Calculated properties

With r2SCAN+rVV10, we obtain for ZnO with 25% cation-site Ca doping in the layered-hexagonal (h-BN-type) phase, layers held planar (unstressed, disorder represented by a single Zn₃₆Ca₁₂O₄₈ quasirandom cell) a volume per cation site of 24.62 Å^3 and a ratio of the c to the a lattice parameter of 1.289. Calculations on zinc blende GaN with Sb on 4.17% of the cation sites (stress-free, one quasi-random Ga46Sb2N48 cell) with r2SCAN+rVV10 yield a volume per cation site of 23.07 Å^3. With r2SCAN+rVV10, we obtain for Mg-Hf co-doped wurtzite AlN with 25% Mg and 25% Hf on the cation sites (unstressed, disorder represented by a single Al₂₄Mg₁₂Hf₁₂N₄₈ quasirandom cell) a volume per cation site of 23.81 Å^3, a ratio of the c to the a lattice parameter of 1.504 and an average internal structural parameter u of 0.3999. With r2SCAN+rVV10, we obtain for tetragonal (P42/nmc) ZrO2 with Ge on 6.25% of the cation sites (clamped to the polar phase's (001) plane at 0% biaxial strain, in its own lowest orientation, one quasi-random Zr30Ge2O64 cell) a volume per cation site of 33.82 Å^3 and a σ_in-plane, mean (+ tensile, − compressive) of 0.9 GPa. With r2SCAN+rVV10, we obtain for the P21/c monoclinic phase of ZrO₂ with Ti dopants occupying 6.25% of cation sites (in-plane lattice fixed to the polar phase's (111) plane at -1% biaxial strain, most stable orientation of this phase, one Zr₃₀Ti₂O₆₄ special quasirandom structure) (remark: the monoclinic phase is strongly distorted) a volume per cation site of 34.93 Å^3 and a σ_in-plane, mean (+ tensile, − compressive) of 0.0 GPa. Calculations on layered hexagonal (held flat) Al0.67Sc0.33N with In on 2.08% of the cation sites (stress-free, one quasi-random Al31Sc16InN48 cell) with r2SCAN+rVV10 yield a volume per cation site of 21.98 Å^3 and a ratio of the c to the a lattice parameter of 1.249. With r2SCAN+rVV10, we obtain for Hf₀.₅Zr₀.₅O₂ (Pca2₁) doped with Si at 6.25% of the cation sublattice (Hf₁₅Zr₁₅Si₂O₆₄ SQS (one configuration), (001) film strained biaxially by -2%, collective polarization reversal, o-t-o path) an average volume per cation in the transition-state structure of 32.56 Å^3 and a calculated bandgap energy (at the transition state) of 4.75 eV. Calculations on P42/nmc Hf₀.₅Zr₀.₅O₂ containing 6.25 cation% Al, compensating O vacancies on 1.56% and further uncompensated O vacancies on 3.12% of the O sites (unstressed, disorder represented by a single Hf₁₅Zr₁₅Al₂O₆₁ quasirandom cell) with r2SCAN+rVV10 yield a volume per cation site of 32.81 Å^3. Calculations on the antipolar Pbca phase of Hf₀.₅Zr₀.₅O₂ with Y substituted on 6.25% of the cation sites and 1.56% of the O sites vacant for charge compensation (in-plane lattice fixed to the polar phase's (111) plane at -1% biaxial strain, most stable orientation of this phase, one Hf₁₅Zr₁₅Y₂O₆₃ special quasirandom structure) with r2SCAN+rVV10 yield a volume per cation site of 33.29 Å^3 and a σ_in-plane, mean (+ tensile, − compressive) of -3.6 GPa. With r2SCAN+rVV10, we obtain for Hf₀.₅Zr₀.₅O₂ in the polar orthorhombic Pca2_1 structure with Y replacing 3.12% and Ga replacing 3.12% of the cations, charge-balanced by vacancies on 1.56% of the O sites (unstressed, one Hf₁₅Zr₁₅YGaO₆₃ SQS, uniform polarization inversion, polar → tetragonal → reversed polar) an average volume per cation in the transition-state structure of 33.62 Å^3 and a calculated bandgap energy (at the transition state) of 4.18 eV. Calculations on wurtzite GaN containing 8.33 at.% boron relative to total cations ((0001) film, ε_xx = ε_yy = +1%, single SQS cell (Ga₄₄B₄N₄₈), lowest unconstrained switching pathway found, 48 f.u. switched) with r2SCAN+rVV10 yield an average volume per cation in the transition-state structure of 22.32 Å^3, a c/a ratio at the saddle point of 1.639 and a calculated bandgap energy (at the transition state) of 2.23 eV. With r2SCAN+rVV10, we obtain for antipolar orthorhombic (Pbca) Hf₀.₅Zr₀.₅O₂ doped with 18.8 cat.% Sn (unstressed, disorder represented by a single Hf₁₃Zr₁₃Sn₆O₆₄ quasirandom cell) a volume per cation site of 33.14 Å^3.